The (10$\bar{1}$0) facet of dhcp Pd in No. 194 (9.5 Å thick film) was studied in PBE, where its E$_{vac}$ − E$_F$ equals 5.18 eV. When Pd (Fm-3m) is measured, the work function is 5.12 eV (given as chemical potential of solid metal).
Within PBE, the (101) surface of LaRu2Si2 in I4/mmm (11.7 Å film) is found to have an E$_{vac}$ − E$_F$ of 4.55 eV.
Within PBE, the (110) facet of bcc Ta (14.1 Å thick film) is found to have an E$_{vac}$ − E$_F$ of 4.74 eV. As measured, it has a work function of 4.75 eV (single crystal, (110) face, thermionic emission).
A sheet of NbWS2Se2 in Cm (2 layers) was studied in r2SCAN+D3(BJ) (remark: doubtful), where its E$_{vac}$ − E$_F$ equals 5.58 eV.
Within PBEsol, the (110) facet of monoclinic AgCuIn$_6$ in No. 12 (7.8 Å thick film) is found to have an E$_{vac}$ − E$_F$ of 4.11 eV.
The (110) facet of tetragonal MoAs in No. 109 (4.7 Å thick film) was studied in PBEsol, where its E$_{vac}$ − E$_F$ equals 4.84 eV.
Within r2SCAN, a (100) film of TaAsP (about 12 Å thick (on the ordered crystal's own axes), with Sb for the outermost As) is found to have an E$_{vac}$ − E$_F$ of 4.74 eV.
Within rev-vdW-DF2, a nanosheet of WNbTe₄ in Cm (1 layer) is found to have an E$_{vac}$ − E$_F$ of 5.04 eV.
The (11$\bar{2}$0) facet of rhombohedral TiTaSi$_2$ in No. 166 (5.4 Å thick film) was studied in PBE, where its E$_{vac}$ − E$_F$ equals 4.44 eV.
Within r2SCAN, the (0001) surface of Mn3Pt in P63/mmc (7.9 Å film) (remark: doubtful) is found to have an E$_{vac}$ − E$_F$ of 5.31 eV.
Within revPBE+D3(BJ), a neutral bismuth-on-tellurium antisite (site 4 of 4) in a sheet of Bi$_2$InSbS$_2$Te$_4$ (periodic cell with 20 atoms) (remark: doubtful) is found to have an E$_{vac}$ − E$_F$ of 4.83 eV.
The (110) surface of Ru3Ag in P4/mmm (3.8 Å film) was studied in PBEsol, where its E$_{vac}$ − E$_F$ equals 4.94 eV.
The (110) facet of tetragonal Ru$_2$PtNi$_2$Al$_5$ in No. 123 (4.3 Å thick film) was studied in r2SCAN, where its E$_{vac}$ − E$_F$ equals 4.85 eV.
Within r2SCAN, a sheet of Ge2Si in I4/mmm (4 layers) is found to have an E$_{vac}$ − E$_F$ of 4.63 eV.
Within r2SCAN, the (110) facet of cubic CoFe in No. 221 (4.0 Å thick film) is found to have an E$_{vac}$ − E$_F$ of 4.75 eV.
Within PBE, the (110) facet of B2 YAu in No. 221 (10.2 Å thick film) is found to have an E$_{vac}$ − E$_F$ of 3.33 eV.